Simulation summary

- a-GaZnO (Ga:Zn = 1:5), Zn atom (neighbours O at 1.88, 1.89 and 1.94 Å; nearest metal Zn at 2.80 Å; 2.35 Å from the defect) at an O vacancy (charge +2; the missing O was bonded to 1 Ga and 3 Zn; nearest metals Zn at 1.8 Å, Zn at 2.1 Å, Zn at 2.3 Å, Ga at 2.5 Å and Zn at 3.2 Å): LAK on r²SCAN geometries (remark: such values missed their lab check; a learned potential made the glass) nuclear quadrupole coupling constant C_Q of ⁶⁷Zn 53.9 MHz, quadrupole asymmetry parameter η 0.33